With RPBE//r2SCAN+rVV10, we obtain for the reaction C2H5S* + H2 → C2H6S + H* at a full inhibitor layer of diethyl sulfide (bound by Et2S → C2H5S* + C2H5*; 2.2 per nm²) on clean TiN (100) facet (1.78 nm² supercell) (remark: r2SCAN+rVV10 missed its lab check on layers' densities and losses) a reaction barrier from the adsorbed state of 0.37 eV, an energy of the transition state with respect to the separated reactants of 0.71 eV, a reaction energy from the separated reactants to the adsorbed products of 0.84 eV, a ΔE_rxn (separated reactants → separated products) of 0.72 eV and a product desorption energy of -0.12 eV.

With rev-vdW-DF2//r2SCAN+rVV10, we obtain for the reaction RuH(PhEt)* + H2 → RuH(H2)* + PhEt on Si(100)-(2×1), with one H on each dimer atom, carrying the product of Ru(PhEt)(Et-chd) → Ru(PhEt)* + Et-chd (1.18 nm² supercell) (remark: not checked against measurements; a lower path may exist; the precursor's own reaction is doubtful; the products lie above the transition state) a reaction barrier from the adsorbed state of 1.30 eV and an energy of the transition state with respect to the separated reactants of 1.21 eV.

With ωB97M-V//r2SCAN+rVV10, we obtain for the reaction C2H5O* + H2 → EtOH + H* at a full inhibitor layer of ethanol (bound by EtOH + OH* → C2H5O* + H2O; 3.4 per nm²) on Mo native oxide, modeled as a-MoO3 with 4.1 OH/nm² (1.46 nm² supercell) (remark: r2SCAN+rVV10 missed its lab check on layers' densities and losses; one patch of a glass that a learned potential made) a reaction barrier from the adsorbed state of 1.77 eV, an energy of the transition state with respect to the separated reactants of 1.58 eV, a reaction energy from the separated reactants to the adsorbed products of 1.45 eV, a ΔE_rxn (separated reactants → separated products) of 1.84 eV and a product desorption energy of 0.38 eV.

Calculations on the reaction Mo(NMe2)3* + H2 → MoH(NMe2)2* + HNMe2 on amorphous HfO2 slab with a surface OH density of 6.7 nm⁻² after a single ligand exchange between Mo(NMe2)4 and O-H* giving O-Mo(NMe2)3* and Me2NH (1.19 nm² supercell) with HSE06-D3(BJ)//r2SCAN+rVV10 (remark: not checked against measurements; one patch of a glass that a learned potential made; the precursor's own reaction is doubtful) yield a reaction barrier from the adsorbed state of 0.83 eV, an energy of the transition state with respect to the separated reactants of 0.70 eV, a reaction energy from the separated reactants to the adsorbed products of -0.20 eV, a ΔE_rxn (separated reactants → separated products) of 0.49 eV and a product desorption energy of 0.69 eV.

Calculations on the reaction Ru(tmm)(CO)3 → C7H5O3Ru* + H* (by C-H scission; Ru(tmm)(CO)3 = tricarbonyl(trimethylenemethane)ruthenium) on clean TiC (100) facet (1.21 nm² supercell) with rev-vdW-DF2//r2SCAN+rVV10 (remark: r2SCAN+rVV10 missed its lab check on barriers; a lower, reacted state exists) yield a reaction barrier from the adsorbed state of 1.58 eV.

With optB88-vdW//r2SCAN+rVV10, we obtain for the reaction pyridine → C5H4N* + H* (by C-H scission, on the surface's metal atoms) on bare cubic TaN(100), distorted (1.54 nm² cell) (remark: r2SCAN+rVV10 missed its lab check on barriers; a structure isn't fully relaxed; its electronic state is in doubt; the ideal slab's distortion is peculiar to this cell) a reaction barrier from the adsorbed state of 1.22 eV and an energy of the transition state with respect to the separated reactants of -1.05 eV.

With ωB97M-V//r2SCAN+rVV10, we obtain for the reaction O-H* + SiPh(OMe)3 → O-SiPh(OMe)2* + MeOH (SiPh(OMe)3 = trimethoxy(phenyl)silane) on amorphous Al2O3 film surface with an areal OH density of 7.2/nm² (2.22 nm² supercell) (remark: r2SCAN+rVV10 missed its lab check on barriers; a higher saddle may lie on the way; an unconfirmed saddle; one patch of a glass that a learned potential made; the saddle may be that of another motion; the slab has a lower form) a reaction barrier from the adsorbed state of 1.19 eV and an energy of the transition state with respect to the separated reactants of -0.60 eV.

With HSE06-D3(BJ)//r2SCAN+rVV10, we obtain for the reaction Si(NCO)4 → SiC4N4O4(CH3)* (in which the surface's Si-C bond parts, with what it took from the surface in brackets) on methylated amorphous SiO2 as a model for SiOCH, with 2.8 Si–CH3 nm⁻² and 1.4 OH nm⁻² (1.45 nm² supercell) (remark: r2SCAN+rVV10 missed its lab check on barriers; one patch of a glass that a learned potential made; the slab may have a lower form) a reaction barrier from the adsorbed state of 2.87 eV and an energy of the transition state with respect to the separated reactants of 1.92 eV.

With rev-vdW-DF2//r2SCAN+rVV10, we obtain for the reaction Ru(EtCp)* + H2 → RuH* + EtCpH on Cu2O(100) with 5.6 bridging OH per nm² (a model of copper's native oxide), carrying the product of O-H* + Ru(EtCp)(NC4H4) → O-Ru(EtCp)* + pyrrole (1.43 nm² supercell) (remark: not checked against measurements; a spin crossing wasn't calculated; the precursor's own reaction is doubtful) a reaction barrier from the adsorbed state of 1.01 eV, an energy of the transition state with respect to the separated reactants of 0.92 eV and a maximum activation energy from any minimum along the reaction path of 0.99 eV.

With rev-vdW-DF2//r2SCAN+rVV10, we obtain for the reaction C8H20NSi* → CH2* + C7H18NSi* at a full inhibitor layer of (tert-butyl)(dimethylamino)dimethylsilane (bound by SiMe2(tBu)(NMe2) → SiC8H20N* + ½ H2; 1.9 per nm²) on clean ruthenium (0001) surface (1.57 nm² supercell) (remark: r2SCAN+rVV10 missed its lab check on layers' densities and losses; other bonds change too) a kinetic barrier of 0.49 eV.

Calculations on the reaction MoCl5 → MoCl4* + Cl* on bare Cu(100) (1.01 nm² cell) with RPBE//r2SCAN+rVV10 (remark: r2SCAN+rVV10 missed its lab check on barriers; the saddle may be that of another motion) yield a reaction barrier from the adsorbed state of 0.22 eV and an energy of the transition state with respect to the separated reactants of -1.30 eV.

With HSE06-D3(BJ)//r2SCAN+rVV10, we obtain for the reaction MoOCl4 → MoOCl3* + Cl* (opening one of the surface's Si-Ge bonds) on Si0.5Ge0.5(100), with OH on each dimer's Si and H on its Ge, on alternate sides of the row (1.22 nm² cell) (remark: r2SCAN+rVV10 missed its lab check on barriers; a lower path may exist; an electron probably moves on adsorption; one random arrangement of the alloy; the saddle covers only part of the step; the saddle may be that of another motion) a reaction barrier from the adsorbed state of 1.02 eV.

With r2SCAN+rVV10, we obtain for the reaction Ru(C5H5)(CO)2* + H2 → RuH(CO)2* + CpH on amorphous Ta2O5 with 4.7 OH per nm² after RuCpEt(CO)2 chemisorption by O-H* + RuCpEt(CO)2 → O-Ru(C5H5)(CO)2* + C2H6 (1.27 nm² supercell) (remark: not checked against measurements; a higher saddle may lie on the way; one patch of a glass that a learned potential made; the slab has a lower form) a reaction barrier from the adsorbed state of 1.33 eV and an energy of the transition state with respect to the separated reactants of 1.25 eV.

With ωB97M-V//r2SCAN+rVV10, we obtain for the reaction Co(C5H5)* + H2 → CoH* + CpH on amorphous Si3N4 with 4.3 NH2 and 4.3 NH per nm², carrying the product of N-H* + CoCp2 → N-Co(C5H5)* + CpH (1.16 nm² supercell) (remark: not checked against measurements; a bond of the adsorbed molecule is much longer than in the gas; includes a rearrangement of the surface; its edge-sharing tetrahedra may be unusually reactive; one patch of a glass that a learned potential made; the precursor's own reaction is doubtful; the reference surface relaxed to a lower form; the slab has a lower form) a reaction barrier from the adsorbed state of 0.96 eV.

Calculations on the reaction O-H* + SiMe2(NMe2)2 → O-SiMe2(NMe2)* + HNMe2 (SiMe2(NMe2)2 = bis(dimethylamino)dimethylsilane) on model of the native oxide film on cobalt, wurtzite CoO(0001) with bridging OH at a surface density of 5.7 nm⁻² (1.40 nm² supercell) with r2SCAN+rVV10 (remark: this method missed its lab check on barriers; a lower path may exist; includes a rearrangement of the surface) yield a reaction barrier from the adsorbed state of 1.13 eV.

Calculations on the reaction CoCp(CO)2 → Co(C5H5)(CO)* + CO* (CoCp(CO)2 = dicarbonyl(cyclopentadienyl)cobalt) on clean molybdenum (110) surface (1.12 nm² supercell) with optB88-vdW//r2SCAN+rVV10 (remark: r2SCAN+rVV10 missed its lab check on barriers; a structure isn't fully relaxed; the adsorbed molecule has a nearly broken bond) yield a reaction barrier from the adsorbed state of 0.34 eV.

Calculations on the reaction Mo(MeCp)(CO)2(NO) → Mo(CO)2(NO)* + MeCp* (Mo(MeCp)(CO)2(NO) = dicarbonyl(methylcyclopentadienyl)(nitrosyl)molybdenum) on W native oxide, modeled as a-WO3 with 4.1 OH/nm² (1.46 nm² supercell) with r2SCAN+rVV10 (remark: this method missed its lab check on barriers; from a constrained structure, not a true saddle; one patch of a glass that a learned potential made) yield a reaction barrier from the adsorbed state of 1.43 eV and an energy of the transition state with respect to the separated reactants of 0.55 eV.